Calculations on Y₈Ge₃Te₄Se [#166] with r2SCAN+rVV10 yield a mean Y Bader volume of 16.6 Å3, a mean Ge Bader volume of 35.4 Å3, a mean Te Bader volume of 40.4 Å3 and a mean Se Bader volume of 33.0 Å3.

With r²SCAN, we obtain for MgTaZn₂ [#123] a mean Mg Bader volume of 6.0 Å3, a mean Ta Bader volume of 17.2 Å3 and a mean Zn Bader volume of 20.6 Å3.

Calculations on Zr₂PbC MAX phase with r²SCAN yield a mean Zr Bader volume of 14.5 Å3, a mean Pb Bader volume of 30.4 Å3 and a mean C Bader volume of 15.3 Å3.

With r²SCAN, we obtain for Y3IrSi2 [Pnma] a mean Y Bader volume of 17.0 Å3, a mean Ir Bader volume of 28.0 Å3 and a mean Si Bader volume of 28.7 Å3.

Calculations on Ga₆Al₇ [#12] with r²SCAN yield a mean Ga Bader volume of 20.4 Å3 and a mean Al Bader volume of 15.2 Å3.

With r2SCAN+rVV10, we obtain for Cs2SrMgI6 [Fm-3m] a mean Cs Bader volume of 44.6 Å3, a mean Sr Bader volume of 19.4 Å3, a mean Mg Bader volume of 6.4 Å3 and a mean I Bader volume of 54.9 Å3.

Calculations on ScAgAuAl [F-43m] with r²SCAN yield a mean Sc Bader volume of 10.6 Å3, a mean Ag Bader volume of 21.1 Å3, a mean Au Bader volume of 26.8 Å3 and a mean Al Bader volume of 11.6 Å3.

With r²SCAN, we obtain for Ni₅Sb [#65] a mean Ni Bader volume of 11.1 Å3 and a mean Sb Bader volume of 15.9 Å3.

With r²SCAN, we obtain for CaMg3Zn3 [P21/m] a mean Ca Bader volume of 17.7 Å3, a mean Mg Bader volume of 17.5 Å3 and a mean Zn Bader volume of 26.5 Å3.

Calculations on CsCl-type TmTl with r²SCAN yield a mean Tm Bader volume of 18.5 Å3 and a mean Tl Bader volume of 33.3 Å3.

Calculations on Mg₁₆PtZn₁₂ [#8] with r²SCAN yield a mean Mg Bader volume of 7.4 Å3, a mean Pt Bader volume of 38.9 Å3 and a mean Zn Bader volume of 29.8 Å3.

With r2SCAN+rVV10, we obtain for C₁₁H₂₀PPd [#2] a mean Pd Bader volume of 21.2 Å3, a mean C Bader volume of 10.2 Å3, a mean P Bader volume of 10.6 Å3 and a mean H Bader volume of 6.6 Å3.

Calculations on Pb2Al2Si2O9 [Pbcn] with r²SCAN yield a mean Pb Bader volume of 22.2 Å3, a mean Al Bader volume of 3.3 Å3, a mean Si Bader volume of 2.8 Å3 and a mean O Bader volume of 13.8 Å3.

With r²SCAN, we obtain for Sc₅RuGa₄ [#123] a mean Sc Bader volume of 11.7 Å3, a mean Ru Bader volume of 24.4 Å3 and a mean Ga Bader volume of 24.8 Å3.

Calculations on Rb₂AgScI₆ [#225] with r2SCAN+rVV10 yield a mean Rb Bader volume of 33.3 Å3, a mean Ag Bader volume of 19.7 Å3, a mean Sc Bader volume of 11.3 Å3 and a mean I Bader volume of 50.1 Å3.

With r²SCAN, we obtain for Zr3Pd3In2Al [Amm2] a mean Zr Bader volume of 15.0 Å3, a mean Pd Bader volume of 24.3 Å3, a mean In Bader volume of 20.9 Å3 and a mean Al Bader volume of 10.3 Å3.

With r²SCAN, we obtain for CaMg2Si2 [I4/mmm] a mean Ca Bader volume of 15.4 Å3, a mean Mg Bader volume of 6.9 Å3 and a mean Si Bader volume of 38.8 Å3.

With r²SCAN, we obtain for Na2C2 [I41/acd] a mean Na Bader volume of 10.0 Å3 and a mean C Bader volume of 24.9 Å3.

With r2SCAN+U+rVV10, we obtain for nickelbischofite (NiCl₂·6H₂O) a mean Ni Bader volume of 9.2 Å3, a mean O Bader volume of 16.7 Å3, a mean H Bader volume of 1.9 Å3 and a mean Cl Bader volume of 29.3 Å3.

With r²SCAN, we obtain for Mn₃Pt₄Cu [#47] a mean Mn Bader volume of 10.0 Å3, a mean Pt Bader volume of 18.6 Å3 and a mean Cu Bader volume of 10.8 Å3.

With r²SCAN, we obtain for SrNi2Zn2 [I4/mmm] a mean Sr Bader volume of 17.7 Å3, a mean Ni Bader volume of 18.1 Å3 and a mean Zn Bader volume of 16.4 Å3.

Calculations on Pd₁₂CuAu₃ [#123] with r²SCAN yield a mean Pd Bader volume of 15.1 Å3, a mean Cu Bader volume of 11.2 Å3 and a mean Au Bader volume of 17.1 Å3.

With r2SCAN+rVV10, we obtain for PbCd₂Cl₆ [#162] a mean Pb Bader volume of 24.5 Å3, a mean Cd Bader volume of 15.7 Å3 and a mean Cl Bader volume of 30.8 Å3.

Calculations on SrAg2ZnIn [Imm2] with r²SCAN yield a mean Sr Bader volume of 20.5 Å3, a mean Ag Bader volume of 25.3 Å3, a mean Zn Bader volume of 20.3 Å3 and a mean In Bader volume of 25.6 Å3.

Calculations on Ca₂AlTiSi₂O₉F [#1] with r²SCAN yield a mean Ca Bader volume of 11.8 Å3, a mean Al Bader volume of 3.1 Å3, a mean Ti Bader volume of 6.8 Å3, a mean Si Bader volume of 2.8 Å3, a mean O Bader volume of 14.3 Å3 and a mean F Bader volume of 11.5 Å3.

Calculations on MoCrGa [#107] with r²SCAN yield a mean Mo Bader volume of 16.6 Å3, a mean Cr Bader volume of 11.6 Å3 and a mean Ga Bader volume of 14.6 Å3.

Calculations on RbVI₃ [#185] with r2SCAN+U+rVV10 yield a mean Rb Bader volume of 31.4 Å3, a mean V Bader volume of 13.1 Å3 and a mean I Bader volume of 47.7 Å3.

Calculations on Na₂PaIrO₆ [#12] with r²SCAN yield a mean Na Bader volume of 8.6 Å3, a mean Pa Bader volume of 15.7 Å3, a mean Ir Bader volume of 11.3 Å3 and a mean O Bader volume of 14.1 Å3.

With r²SCAN, we obtain for Zr₂MnRu [#123] a mean Zr Bader volume of 14.7 Å3, a mean Mn Bader volume of 17.6 Å3 and a mean Ru Bader volume of 23.4 Å3.

With r²SCAN, we obtain for BaAg2TiO4 [I222] a mean Ag Bader volume of 18.6 Å3, a mean Ba Bader volume of 23.5 Å3, a mean Ti Bader volume of 8.2 Å3 and a mean O Bader volume of 14.2 Å3.

With r²SCAN, we obtain for SrNb2O6 [Pbam] a mean Sr Bader volume of 17.3 Å3, a mean Nb Bader volume of 9.2 Å3 and a mean O Bader volume of 14.1 Å3.

With r2SCAN+rVV10, we obtain for Ca2Sc2Bi2As [I4/mmm] a mean Ca Bader volume of 17.0 Å3, a mean Sc Bader volume of 12.8 Å3, a mean Bi Bader volume of 56.8 Å3 and a mean As Bader volume of 30.6 Å3.